Calculations on a freestanding sheet of SnTeS<sub>4</sub> [Pmn2<sub>1</sub>] (1 layer) with LDA yield a calculated bandgap energy of 0.74 eV.

Calculations on a neutral In vacancy in In<sub>2</sub>Au<sub>4</sub>SbBi [I4/mmm] (32-atom cell, from the pure elements) with optB88-vdW (remark: doubtful: it includes the strain energy of another functional's geometry) yield an E<sub>f</sub> of 0.21 eV.

Calculations on V<sub>2</sub>MoSi<sub>2</sub> [P4/mbm] with HSE06 yield an E<sub>f</sub> of -0.51 eV/atom.

Calculations on a (110) film of In2Te (about 12 Å thick, with Ag for the outermost In) with HSE06 (remark: doubtful: this k-mesh is coarse for a metal) yield a WF of 4.40 eV.

With BLYP, we obtain for B substituting for Zn in ZnO2 [Pa-3] (1 in 8) (remark: doubtful: it includes the strain energy of another functional's geometry) a substitution energy of 0.35 eV.

Calculations on a (001)-oriented LaBrI<sub>2</sub> surface [P2<sub>1</sub>/m] (7.5 Å film) with SOGGA yield an E<sub>vac</sub> − E<sub>VBM</sub> of 6.41 eV.

Calculations on BaTeS [P2<sub>1</sub>/m] with r2SCAN+D3(BJ) yield a calculated bandgap energy of 0.40 eV.

Calculations on a (010)-oriented Ti<sub>3</sub>C<sub>2</sub>N surface [Immm] (10.6 Å film) with r2SCAN-L yield a WF of 3.63 eV.

With vdW-DF-cx, we obtain for CaPtAl4 [Cmcm] a D(E) averaged from about 0.4 eV below to about 0.4 eV above E<sub>F</sub> of 0.316 states/eV per atom.

With HSE06+D3(BJ), we obtain for Hf<sub>2</sub>TaS<sub>5</sub>Te [Cm] a calculated bandgap energy of 0.00 eV.

Calculations on Mg<sub>2</sub>Ir<sub>5</sub>AlB<sub>2</sub> [P4/mbm] with LDA yield a D(E) averaged from about 0.4 eV below to about 0.4 eV above E<sub>F</sub> of 0.309 states/eV per atom.

With r2SCAN+SOC, we obtain for BaPt3 [R-3m] (remark: doubtful) a mean carrier speed at the Fermi energy of 4.977 10⁵ m/s.

Calculations on Ge substituting for Al (site 4 of 4) in Al<sub>4</sub>N<sub>2</sub>PAs [R3m] (1 in 16) with MS1 yield a D(E) averaged from about 0.4 eV below to about 0.4 eV above E<sub>F</sub> of 0.129 states/eV per atom.

Calculations on Mg<sub>2</sub>Zn<sub>2</sub>CdO<sub>5</sub> [Imm2] with PBEsol yield a volume per atom of 12.6 A^3/atom.

With PBEsol, we obtain for Mn substituting for Ti in Ti<sub>2</sub>Nb<sub>2</sub>GaC<sub>3</sub> [P6<sub>3</sub>/mmc] (25% Mn) a D(E) averaged from about 0.4 eV below to about 0.4 eV above E<sub>F</sub> of 0.441 states/eV per atom, a spin polarization ratio near the Fermi energy of -8.97 %, a total magnetization of the cell of 1.14 μ_B and a largest single-site spin moment (m<sub>max</sub>) of 1.210 μ_B.

With BLYP, we obtain for Ni substituting for Co (site 2 of 2) in MnFeCo<sub>2</sub> [I-4m2] (25% Ni) a D(E) averaged from about 0.4 eV below to about 0.4 eV above E<sub>F</sub> of 1.506 states/eV per atom, a spin polarization ratio near the Fermi energy of 8.68 %, a total magnetization of the cell of 8.169 μ_B and a largest single-site spin moment (m<sub>max</sub>) of 1.762 μ_B.